RhSb$_2$Se$_8$ (P$\bar{1}$); PBEsol (remark: doubtful: the cell and its end members may not have kept one structure); mixing energy relative to Rh$_3$Se$_8$ and Sb$_3$Se$_8$ in the R$\bar{3}$ structure: 21.86 meV/atom